gaseous Al(CH2Ph)Cl2 (name: (benzyl)dichloroaluminium) was studied in G0W0@ωB97X-D3(BJ)//ωB97X-D3(BJ) (remark: not checked against measurements), where its binding energy of occupied level 2 (counted from the highest, with levels of like energy grouped) equals 9.4 eV, its binding energy of occupied level 3 (counted from the highest, with levels of like energy grouped) equals 11.4 eV, its binding energy of occupied level 4 (counted from the highest, with levels of like energy grouped) equals 11.8 eV, its binding energy of occupied level 5 (counted from the highest, with levels of like energy grouped) equals 12.0 eV, its binding energy of occupied level 6 (counted from the highest, with levels of like energy grouped) equals 12.4 eV and its binding energy of occupied level 7 (counted from the highest, with levels of like energy grouped) equals 12.4 eV.

gaseous GaCl2(dmae) (name: dichloro(2-dimethylaminoethoxo)gallium) was studied in G0W0@ωB97X-D3(BJ)//ωB97X-D3(BJ) (remark: not checked against measurements), where its binding energy of occupied level 2 (counted from the highest, with levels of like energy grouped) equals 10.7 eV, its binding energy of occupied level 3 (counted from the highest, with levels of like energy grouped) equals 11.1 eV, its binding energy of occupied level 4 (counted from the highest, with levels of like energy grouped) equals 11.2 eV, its binding energy of occupied level 5 (counted from the highest, with levels of like energy grouped) equals 11.6 eV, its binding energy of occupied level 6 (counted from the highest, with levels of like energy grouped) equals 12.0 eV and its binding energy of occupied level 7 (counted from the highest, with levels of like energy grouped) equals 12.4 eV.

gaseous SnCl2(SMe2) (name: dichloro(dimethyl sulfide)tin) was studied in G0W0@ωB97X-D3(BJ)//ωB97X-D3(BJ) (remark: not checked against measurements), where its binding energy of occupied level 2 (counted from the highest, with levels of like energy grouped) equals 10.5 eV, its binding energy of occupied level 3 (counted from the highest, with levels of like energy grouped) equals 10.9 eV, its binding energy of occupied level 4 (counted from the highest, with levels of like energy grouped) equals 11.4 eV, its binding energy of occupied level 5 (counted from the highest, with levels of like energy grouped) equals 12.0 eV, its binding energy of occupied level 6 (counted from the highest, with levels of like energy grouped) equals 12.8 eV and its binding energy of occupied level 7 (counted from the highest, with levels of like energy grouped) equals 13.9 eV.

gaseous GaH3(thf) (name: trihydrido(tetrahydrofuran)gallium) was studied in G0W0@ωB97X-D3(BJ)//ωB97X-D3(BJ) (remark: not checked against measurements), where its binding energy of occupied level 2 (counted from the highest, with levels of like energy grouped) equals 11.4 eV, its binding energy of occupied level 3 (counted from the highest, with levels of like energy grouped) equals 12.8 eV, its binding energy of occupied level 4 (counted from the highest, with levels of like energy grouped) equals 12.8 eV, its binding energy of occupied level 5 (counted from the highest, with levels of like energy grouped) equals 13.3 eV, its binding energy of occupied level 6 (counted from the highest, with levels of like energy grouped) equals 14.7 eV and its binding energy of occupied level 7 (counted from the highest, with levels of like energy grouped) equals 15.0 eV.

Within G0W0@ωB97X-D3(BJ)//ωB97X-D3(BJ), gaseous Te(OH)(OiPr) (name: hydroxo(isopropoxo)tellurium) (remark: not checked against measurements) is found to have a binding energy of occupied level 2 (counted from the highest, with levels of like energy grouped) of 10.6 eV, a binding energy of occupied level 3 (counted from the highest, with levels of like energy grouped) of 10.9 eV, a binding energy of occupied level 4 (counted from the highest, with levels of like energy grouped) of 12.2 eV, a binding energy of occupied level 5 (counted from the highest, with levels of like energy grouped) of 12.7 eV, a binding energy of occupied level 6 (counted from the highest, with levels of like energy grouped) of 12.9 eV and a binding energy of occupied level 7 (counted from the highest, with levels of like energy grouped) of 13.5 eV.

Within G0W0@ωB97X-D3(BJ)//ωB97X-D3(BJ), gaseous SbH2(NCO) (name: dihydrido(isocyanato)antimony) (remark: not checked against measurements) is found to have a binding energy of occupied level 2 (counted from the highest, with levels of like energy grouped) of 10.9 eV, a binding energy of occupied level 3 (counted from the highest, with levels of like energy grouped) of 12.0 eV, a binding energy of occupied level 4 (counted from the highest, with levels of like energy grouped) of 13.0 eV, a binding energy of occupied level 5 (counted from the highest, with levels of like energy grouped) of 15.2 eV, a binding energy of occupied level 6 (counted from the highest, with levels of like energy grouped) of 15.8 eV and a binding energy of occupied level 7 (counted from the highest, with levels of like energy grouped) of 17.2 eV.

Within G0W0@ωB97X-D3(BJ)//ωB97X-D3(BJ), gaseous InH3(OMe2) (name: (dimethyl ether)trihydridoindium) (remark: not checked against measurements) is found to have a binding energy of occupied level 2 (counted from the highest, with levels of like energy grouped) of 11.5 eV, a binding energy of occupied level 3 (counted from the highest, with levels of like energy grouped) of 12.9 eV, a binding energy of occupied level 4 (counted from the highest, with levels of like energy grouped) of 14.1 eV, a binding energy of occupied level 5 (counted from the highest, with levels of like energy grouped) of 14.6 eV, a binding energy of occupied level 6 (counted from the highest, with levels of like energy grouped) of 15.2 eV and a binding energy of occupied level 7 (counted from the highest, with levels of like energy grouped) of 17.3 eV.

Within G0W0@ωB97X-D3(BJ)//ωB97X-D3(BJ), gaseous InOF (name: fluorooxoindium) (remark: not checked against measurements) is found to have a binding energy of occupied level 2 (counted from the highest, with levels of like energy grouped) of 12.0 eV, a binding energy of occupied level 3 (counted from the highest, with levels of like energy grouped) of 14.9 eV, a binding energy of occupied level 4 (counted from the highest, with levels of like energy grouped) of 16.0 eV, a binding energy of occupied level 5 (counted from the highest, with levels of like energy grouped) of 24.2 eV, a binding energy of occupied level 6 (counted from the highest, with levels of like energy grouped) of 26.5 eV and a binding energy of occupied level 7 (counted from the highest, with levels of like energy grouped) of 28.3 eV.